PET-OMAD-S+D3(BJ) (machine-learned potential) predicts that Al1 B1 N1 P1 (space group P3m1) (at 5 gigapascals) has a lowest ω_opt(Γ) (< 0 if imaginary) of 160.0 1/cm.